crystal, space group, system, theory, remark, "m_loc(Mn defect), sign relative to the total moment of the cell [μB]"
MoSi2, "I4/mmm, No. 139", Mn-for-Mo substitution (Mn_Mo), RPBE, it's magnetic in only some functionals, 0.58
RuAl, Pm-3m, Mn on Ru's site, RPBE, -, 3.10
TiSi2, Fddd, "Mn on Ti's site, with a the shortest axis and c the longest", DFT (PBEsol), it's magnetic in only some functionals, 0.00
Ta, "Im-3m, No. 229", substitutional Mn (Mn_Ta), RPBE, it's magnetic in only some functionals, 1.98
Nb, Im-3m, Mn on Nb's site, RPBE, it's magnetic in only some functionals, 2.54